Calculated properties

Formula	Symmetry	Method	Remark	Result
LaIrP	I41md	HSE06	-	lowest zone-center optical phonon frequency (negative if imaginary) 86.16 cm⁻¹
Ta2NbSi2	P4/mbm	r2SCAN+SOC	-	electronic density of states near the Fermi level (within about 0.2 eV) 0.562 states/eV per atom
RuK2Br6	Fm-3m	LDA	doubtful: it includes the strain energy of another functional's geometry	ΔEf -1.22 eV/atom
YKPo2	P6_3/mmc	PET-MAD-S 1.6 (machine-learned potential)	-	compression modulus 30 GPa